Computed values

YZn₃PAs₂ [P6̄m2] by DFT (LDA) -> electron effective mass 0.08 electron masses
hexagonal cerous phosphate by PBE0 -> magnetic moment 0.2 μB per atom
In₂PO₅ [P1̄], -1% equibiaxial strain in (001) by DFT-PBEsol -> electron effective mass 0.62 electron masses
elemental tin (Sn) [R3̄] by DFT (r2SCAN) -> lattice constant a 11.38 Å, lattice constant c 6.723 Å, density 6.270 g/cm³, mean distance to the nearest neighbour 2.866 Å; vs experiment: Sn (white tin (tetragonal), I41/amd): density = 7.31 g/cm³